When a K dopant on a Ca site in BiCuCaBaO5 (space group P4mm) (1 in every 4 substituted) is calculated with r2SCAN meta-GGA (remark: doubtful), the net spin magnetization integrated over the cell is 0.836 Bohr magnetons. We ran r2SCAN meta-GGA on an Al dopant on a Ge site (site 2 of 6) in Ge3Si (space group C2/m) (8.33% Al doping) and found that its a-axis length is 26.22 Å, its unit-cell edge length b is 3.955 Å, its lattice parameter c is 6.869 Å, its average distance from the impurity site to the 4 nearest atoms is 2.474 Å and its relative variation of the volume per atom is 0.532 %. We ran PET-OMat-S (machine-learned potential) on CuNi8(110) (space group I4/mmm) (15.6 Å thick film) and found that its surface energy γ is 2.5 J m-2. When a neutral C vacancy defect (next to 4 Hf and 2 Ta) in Ta2Hf2C3N (space group Pmmm) (simulation box of 32 atoms) is calculated with r2SCAN meta-GGA, the average outward relaxation of the first-neighbor shell around the defect is 0.069 Å and the displacement d_max of the most displaced host atom is 0.132 Å. When SnZn5Sc6(010) (space group Cmmm) (14.2 Å thick film) is calculated with r²SCAN+rVV10, the surface energy γ is 1.7 J m-2. We ran MACE-MPA-0 (machine-learned potential) on Y4SiAs2Se (space group I-4m2) (remark: without LO-TO splitting) and found that its highest Γ-point phonon frequency is 257 cm^-1. We ran HSE06 hybrid DFT on FeTi2(110) (space group I4/mmm) (8.3 Å thick film) and found that its work function is 4.2 eV. We ran DFT (PBEsol) on Ir2K2TeSe3 (space group Cm) and found that its ΔEf is -0.6 eV per atom. We ran DFT-LDA on a neutral Ti-on-Sn antisite defect in SnTiScN (space group P6_3mc) (relative to the pure elements, supercell of 32 atoms) (remark: doubtful: it includes the strain energy of another functional's geometry) and found that its ΔEf is 1.6 eV. We ran BLYP on Al8Cr4Lu (space group I4/mmm) and found that its DOS within ~0.4 eV of EF is 0.753 states/eV per atom and its spin polarization P close to the Fermi level is -0.24 %. When Zn3CdS2Se2 (space group Amm2) is calculated with PBEsol+D3(BJ) (remark: doubtful: it includes the strain energy of another functional's geometry), the ΔEf is -0.6 eV per atom. When a Mn dopant on a Ti site in In2ZnTi (space group P4/mmm) (25% Mn doping) is calculated with DFT (PBEsol), the DOS within ~0.4 eV of EF is 0.505 states/eV per atom, the spin polarization P close to the Fermi level is 16.23 %, the net spin magnetization integrated over the cell is 3.376 Bohr magnetons and the maximum site-projected spin moment is 3.438 Bohr magnetons.